Computed values

Task: estimate the DFT-r2SCAN result for KNa11Al4F24 in R3.
Answer: formation energy -3.39 eV/atom

Q: What does DFT-PBEsol give for trigonal Hf₂NH in #164?
A: The formation energy is -1.21 eV/atom.

Q: What does DFT-r2SCAN give for trigonal ordered MoGa₀.₇₅Al₄.₂₅ in #150?
A: The formation energy is -0.24 eV/atom.

Q: What does optB86b-vdW give for trigonal TiBe₂C₂ in #164?
A: The formation energy is -0.55 eV/atom.

Task: estimate the DFT-r2SCAN result for Ruddlesden-Popper Ca₄Ti₃O₁₀.
Answer: formation energy -3.43 eV/atom
Experiment gives it a formation enthalpy of -5664.7 kJ/mol, or -3.4536 eV/atom (298 K).

Q: What does DFT-r2SCAN give for orthorhombic LaMnB₄ in #65?
A: The formation energy is -0.45 eV/atom.

Q: What does DFT-r2SCAN give for hexagonal Ti₂PN in #194?
A: The formation energy is -1.57 eV/atom.

Task: estimate the DFT-r2SCAN result for Ca2LaBiGe2O9 in P21/c.
Answer: formation energy -2.53 eV/atom

Task: estimate the DFT-HSE06 result for tetragonal MgBe₃Se₄ in #115.
Answer: formation energy -1.01 eV/atom

Task: estimate the DFT-HSE06 result for monoclinic Zn₃Ga₃N₅ in #10.
Answer: formation energy -0.22 eV/atom

Task: estimate the DFT-r2SCAN result for tetragonal YZr₂N₃ in #129.
Answer: formation energy -1.92 eV/atom

Q: What does DFT-r2SCAN give for tetragonal W₂IrAl₂ in #139?
A: The formation energy is -0.33 eV/atom.

Task: estimate the r²SCAN+rVV10 result for NiSiSe in Pca21.
Answer: formation energy -0.35 eV/atom

Q: What does DFT-r2SCAN give for tetragonal Hg₂Zn in #139?
A: The formation energy is 0.11 eV/atom.

Q: What does DFT-r2SCAN give for tetragonal Y₈Pt₈O₂₇ in #115?
A: The formation energy is -2.13 eV/atom.

Task: estimate the r²SCAN+rVV10 result for Hf2Nb2Te in P4/nmm.
Answer: formation energy -0.28 eV/atom

Task: estimate the r²SCAN+rVV10 result for trigonal PbGe₂Te₃ in #156.
Answer: formation energy -0.16 eV/atom

Task: estimate the DFT-r2SCAN result for Sr5Ti8Sn3O24 in Pmm2.
Answer: formation energy -3.08 eV/atom

Task: estimate the r²SCAN+U result for monoclinic Ag₂BiNi₂V₂O₈(AsO₄) in #9.
Answer: formation energy -1.59 eV/atom

Task: estimate the r²SCAN+rVV10 result for rhombohedral ordered Sn₀.₅Si₀.₅F₃ in #166.
Answer: formation energy -3.07 eV/atom

Q: What does DFT-r2SCAN give for monoclinic Sc₂Ti₄O₁₁ in #15?
A: The formation energy is -3.46 eV/atom.

Task: estimate the DFT-r2SCAN result for YGaAl in P63/mmc.
Answer: formation energy -0.66 eV/atom

Q: What does HSE06+D3 give for LiAlP2S6 in P-31c?
A: The formation energy is -0.78 eV/atom.

Task: estimate the DFT-r2SCAN result for Ta8O in I4/mmm.
Answer: formation energy -0.48 eV/atom

Q: What does r²SCAN+rVV10 give for monoclinic RbLi₂ErBr₄Cl₂ in #5?
A: The formation energy is -2.10 eV/atom.

Task: estimate the r²SCANh result for NbVO4 in P21212.
Answer: formation energy -2.87 eV/atom

Task: estimate the r²SCAN+rVV10 result for cubic Sr₆Sn₂NF in #225.
Answer: formation energy -1.38 eV/atom

Task: estimate the r²SCAN+U result for hexagonal Fe(IO₃)₃ in #173.
Answer: formation energy -0.64 eV/atom

Task: estimate the DFT-r2SCAN result for triclinic In₃Ge(PF₆)₃ClF in #1.
Answer: formation energy -2.49 eV/atom

Task: estimate the r²SCAN+rVV10 result for Na3AgTe2 in Ibam.
Answer: formation energy -0.81 eV/atom

Q: What does HSE06+D3 give for WMoTe2Se2 in P-6m2?
A: The formation energy is -0.46 eV/atom.

Q: What does DFT-r2SCAN give for Mn3Sn in Cmcm?
A: The formation energy is -0.04 eV/atom.